Crystal & Symmetry & Case & Theory & Remark & Result \\
\hline
a free-standing (110) film of 6 cation layers cut from tetragonal (P42/nmc) HfO2 & - & indexed on a 3.6 × 3.6 × 5.2 Å cell, with 3 H2O taken up on each face per 26 Å² cell & HSE06 on r2SCAN+rVV10 geometries & the same calculation in r2SCAN+rVV10 missed its lab check & γ_surf (mean of both faces, relative to the crystal and free H2O at 0 K) -0.40 J m⁻² \\
unsupported 6-cation-layer Hf0.5Zr0.5O2 (100) slab cleaved from the centrosymmetric orthorhombic Pbcn phase & - & Miller indices referred to a 4.9 × 5.7 × 5.2 Å cell, alternating Hf and Zr planes, 2 H2O adsorbed per 30 Å² cell on each surface & r2SCAN+rVV10 & this method missed its lab check & γ_surf (mean of both faces, relative to the crystal and free H2O at 0 K) -0.02 J m⁻²; binding energy per adsorbed H2O relative to the pristine film (negative for favorable binding) -2.108 eV \\
freestanding rutile-type TiO2 (P42/mnm) nanosheet with (101) faces and a thickness of 6 cation layers & - & 2 added O per 50 Å² on each face, bound as peroxide, 2×1 supercell & LDA on r2SCAN+rVV10 geometries & not checked against measurements & γ_surf (mean of both faces, relative to the crystal and free O2 at 0 K) 1.26 J m⁻²; adsorption energy per O atom as peroxide, relative to the bare film and O2 (negative if favorable) -0.165 eV; abs. face-to-face vacuum-level offset 0.00 eV \\
a free-standing (100) film of 6 cation layers cut from monoclinic (P21/c) ZrO2 & - & with 1 H2O taken up on each face per 28 Å² cell & HSE06 on r2SCAN+rVV10 geometries & the same calculation in r2SCAN+rVV10 missed its lab check & γ_surf (mean of both faces, relative to the crystal and free H2O at 0 K) 0.70 J m⁻²; binding energy per adsorbed H2O relative to the pristine film (negative for favorable binding) -1.597 eV \\
Rh2Si & Pnma & (102) surface, outer planes as cut: Rh/Rh/Rh/Si at depths of 0.0/0.4/0.9/1.1 Å, axes: 5.5 × 3.9 × 7.4 Å & RPBE//rev-vdW-DF2 & not checked against measurements & γ_surf (at mid-range chemical potentials) 1.73 J m⁻² \\
TiSi2 & No. 70 & (113) surface plane, outer planes as cut: Si/Si/Ti/Ti at depths of 0.0/0.6/0.8/1.4 Å, axes: 4.8 × 8.3 × 8.5 Å & r2SCAN+rVV10//rev-vdW-DF2 & not checked against measurements & γ_surf 2.35 J m⁻² \\
8-cation-layer α-Ga2O3(0001) slab (corundum, R-3c) in vacuum & - & indices based on a 5.0 × 5.0 × 13.4 Å unit cell, bare surfaces & one-shot HSE06 on r2SCAN+rVV10 orbitals and geometries & not checked against measurements & γ_surf (mean of both faces) 1.07 J m⁻²; energy relative to the bulk β (C2/m) phase 251.9 meV per cation; energy of the crystal that it was cut from relative to the bulk β (C2/m) phase 72.4 meV per cation \\